r2SCAN meta-GGA gives the Ag₂Ga₂S₃Se (110) surface (#5) an E_surf of 0.4 J m-2. r2SCAN meta-GGA gives the (301) surface of GeS2 (I-42d) (remark: may be polar) an E_surf of 0.3 J m-2. r2SCAN meta-GGA gives a (0001) slab of bismuth scandium sulfide (BiSc₃S₆) (#146) an E_surf of 0.4 J m-2. r2SCAN meta-GGA gives a (001) slab of Zr₃Ni intermetallic (#121) an E_surf of 1.7 J m-2.